[DFT-r2SCAN] Mg3WRh4 in I4/mmm: computed band gap = 0.0 eV
[DFT-HSE06] CoAl3 in P-3m1: computed band gap = 0.0 eV
[DFT-HSE06] ZrTi2In5 in I4/mmm, (100)-oriented surface, 4.3 Å film: computed band gap = 0.0 eV
[DFT-HSE06] Ca2ZnNAs in P2_1/m, (010)-oriented surface, 3.8 Å film: computed band gap = 1.1 eV
[HSE06+D3] SrI2 in R-3m, free-standing 2D crystal, 2 layers: computed band gap = 5.1 eV
[HSEsol+SOC] HfZrMoIr in F-43m: computed band gap = 0.0 eV
[DFT-PBEsol] Au2AgZn4 in R-3m, (10-11)-oriented surface, 11.1 Å film: computed band gap = 0.0 eV
[DFT-HSE06] KGdTe4 in P4/nbm, (100)-oriented surface, 10.1 Å film: computed band gap = 1.5 eV
[DFT-PBEsol] ErTiGe, (001)-oriented film, about 8 Å thick, with Y for the outermost Er: computed band gap = 0.0 eV
[HSE03] Ba3Au3Ag2 in Cmcm, (110) surface, 8.8 Å film: computed band gap = 0.0 eV
[DFT-HSE06] Ba3TaN3 in Cmcm: computed band gap = 1.1 eV
[DFT-r2SCAN] PdGaF6 in P-1, (010) surface, 3.7 Å film: computed band gap = 0.0 eV